Computed values

We ran r2SCAN on a Zn atom (bonded to 4 O; 2.29 Å from the defect) at interstitial H (charge -1; as a hydroxyl; nearest metals Zn at 2.3 Å, Zn at 2.5 Å, In at 2.6 Å, In at 2.6 Å and Ga at 3.0 Å) in melt-quenched amorphous InGaZnO4 (quench rate 3 K/ps) (remark: not checked against measurements; a learned potential made the glass; it may ionize in a larger cell; metals trap two of the electrons, and in HSE06 such forms are almost never as stable as charge +1; without the cell's charged background, about 0.2 eV higher per unit of positive charge; with the core hole its sign may differ) and found that its initial-state Zn 1s binding-energy shift (relative to its element's mean in the defect-free film) is 0.11 eV and its initial-state Zn 1s binding-energy shift (relative to the same atom without the defect) is 0.14 eV.